formula  system  theory  remark  d_min(Rh–Rh) [Å]  longest Rh-Rh bond distance [Å]  Rh–Al bond length to the adsorbate [Å]
adsorbate-free Rh(111)  surface Rh atom (bonded to 9 Rh, and to Al of the adsorbate; level with the adsorbate-free surface's top heavy atom) beside reacted AlCl3 (split into AlCl2 (on Rh) and Cl (on Rh)), at a coverage of 1.01/nm²  r²SCAN+rVV10  other products may be lower  2.61  2.76  2.38